Simulation summary

Crystal  System  Theory  Remark  Defect level (+3/+2) above E_V of a-In2O3 [eV]
silicon substituting for indium near the interface of amorphous HfO2 on amorphous In2O3  3.1 Å into the amorphous In2O3 from interface 1  TASK  one site in one model; a metastable level in HSE06; the glass itself may hold the carrier; includes a wider rearrangement of the stack; the same calculation in HSE06 missed its lab check  1.10